Calculated properties

Crystal & Space group & Case & Functional & Remark & Result \\
\hline
tetragonal Mo$_{7}$Ag & P4/mmm, #123 & - & r2SCAN meta-GGA & - & density of states N(E) averaged over approximately E$_{F}$ ± 0.2 eV 0.799 states/eV per atom \\
tetragonal CdNbPt$_{2}$ & P4/mmm, #123 & - & HSE06 hybrid DFT & without LO-TO splitting & top zone-centre optical mode 232 1/cm \\
hexagonal SrCuGe & P$\bar{6}$m2, #187 & - & r2SCAN+SOC & - & calculated bandgap 0.00 eV \\
orthorhombic LuCoC$_{2}$ & Amm2, #38 & sheared by +2.25% between the [001] and [010] axes & HSE06 hybrid DFT & doubtful & mean Fermi speed 2.694 10⁵ m/s \\
cubic VCu$_{7}$ & Fm$\bar{3}$m, #225 & - & DFT (PBEsol) & - & softest optical mode frequency at q = 0 (negative if unstable) 105.0 1/cm \\
Cu2GaAlO4 & P-6m2 & - & r2SCAN+D4 & doubtful & harmonic mean of the directional hole effective masses 2.936 m_0 \\
trigonal MgCdSnS$_{3}$ & P3m1, #156 & - & DFT (PBEsol) & - & stiffness matrix element C13 54.92 GPa; stiffness matrix element C33 114.5 GPa; stiffness matrix element C44 37.48 GPa; ν$_{VRH}$ 0.303; isotropic aggregate V$_{P}$ 4.977 km/s; transverse sound velocity v$_{t}$ of the polycrystalline aggregate 2.643 km/s \\
tI16-B$_{2}$CO & - & - & DFT (PBEsol) & - & average volume per atom 6.4 Å³/atom \\
tetragonal Ti$_{2}$NiPd & P4mm, #99 & - & DFT-LDA & - & density of states N(E) averaged over approximately E$_{F}$ ± 0.2 eV 1.069 states/eV per atom; mean Fermi speed 2.337 10⁵ m/s \\
tetragonal NaHgSbSe$_{4}$ & I$\bar{4}$, #82 & lattice fixed to that of NaHgSbS$_{4}$ & HSE06 hybrid DFT & - & calculated bandgap 1.98 eV \\
tetragonal Zr$_{6}$CO$_{5}$ & P4/mmm, #123 & - & r2SCAN+rVV10 & - & average volume per atom 12.9 Å³/atom \\
tetragonal TiTaN & P4/mmm, #123 & - & PBEsol+SOC & - & density of states N(E) averaged over approximately E$_{F}$ ± 0.2 eV 0.359 states/eV per atom; mean Fermi speed 3.554 10⁵ m/s \\
orthorhombic SrLaRu & Cmcm, #63 & - & DFT (PBEsol) & - & average volume per atom 30.5 Å³/atom \\
tetragonal ZnGa$_{6}$SiN$_{8}$ & P$\bar{4}$2m, #111 & - & PET-MAD-S 1.6 (machine-learned potential) & - & Hill shear modulus 111.1 GPa; VRH Young's modulus 279.0 GPa; stiffness matrix element C11 279.9 GPa; stiffness matrix element C12 146.0 GPa; stiffness matrix element C13 146.9 GPa; stiffness matrix element C33 271.5 GPa \\
rhombohedral TlYTe$_{2}$ & R3m, #160 & - & vdW-DF3-opt1 & - & conduction-band effective mass 0.40 m_0 \\
B4As3N & P-43m & - & PBEsol+D3(BJ) & - & calculated bandgap 0.18 eV \\